formula  space group  theory  total magnetic moment per atom [μB per atom]
LiGaGe3  Pmc2_1, no. 26  r2SCAN meta-GGA  0.00
FePd2  Pnma  r2SCAN meta-GGA  1.35